Simulation summary

Q: What does PET-OMAD-S (machine-learned potential) give for Ca1 Ga1 Li3 Te4 (P-43m, No. 215)?
A: The formation enthalpy is -0.7 eV/atom.